Computed values

At the rev-vdW-DF2 level, the band of the symmetric C-H stretch of CH3 bonded to Si (3 modes per cell) at the reacting site after the step O-H* + SiMe3(NMe2) → O-SiMe3* + HNMe2 on amorphous InGaZnO4 with 6.9 OH per nm² (1.2 nm² cell) (remark: such values missed their lab check in r2SCAN+rVV10; one small patch, and a learned potential made the glass; the product may have lower forms) shows an intensity-weighted centroid of the harmonic frequencies of 2914 cm^-1. At the RPBE on r²SCAN geometries level, Ag dissolved in TaN (space group P-62m) (rich limits from the elemental reference phases or the onset of spontaneous vacancy formation, neglecting secondary compound phases) (remark: not checked against measurements; may not be converged with the cell's size; this route is in doubt) shows an activation energy for interstitial diffusion at equilibrium under Ta-rich conditions, referenced to the most stable site of 8.13 eV and an activation energy for interstitial diffusion at equilibrium under N-rich conditions, referenced to the most stable site of 10.09 eV. At the optB88-vdW//rev-vdW-DF2 level, the conversion of surface-bound HCOOH to surface-bound CHOH and one O adatom on Ir(111) with acac preadsorbed at an areal density of 1.9 nm⁻² (1.61 nm² cell, acac: acetylacetonate) (remark: the same calculation in rev-vdW-DF2 missed its lab check on clean surfaces' barriers; any barrier to entering the layer is left out) shows a transition-state level on the energy profile, with the gas-phase reactant as zero of 0.13 eV. At the HSE06-D3(BJ)//r²SCAN+rVV10 level, the etch step *TiBr3 + HBr(g) → *TiBr3-Br + H (on 1 O), where Br is shared with Ti (HBr splitting its H-Br bond; once the site has reacted with 3 HBr) on bare anatase TiO2(001) (surface unit cell of 1.28 nm²) (remark: not checked against measurements; other bonds change too; the product isn't quite the equation's; the surface is metastable, as it has a lower form) shows a ΔE from the separated reactants to the product of -1.03 eV.